Calculated properties

heavily As-doped γ-InSe (R3m), [As] = 5.3×10²⁰ cm⁻³ (3.12% of Se sites), bulk layered host, neutral dopants in periodic supercell geometry at the site neighboring 3 In (bottom half of the layer in z), lattice held at undoped r2SCAN+rVV10 values, site sym. 3m, w/o SOC by HSE06 on r2SCAN+rVV10 geometries (remark: this method missed its lab check; another form is close in energy, and other methods may prefer it) => theoretical change in Eg on adding as many holes to the undoped host in jellium -0.032 eV, increase in the absorption threshold energy on adding the same number of holes to the undoped host in jellium 0.604 eV, optical effective mass of the undoped host with the same number of holes in a jellium background 0.517 m₀, unscreened plasmon energy of the undoped host at matched hole density in a homogeneous neutralizing background 1.19 eV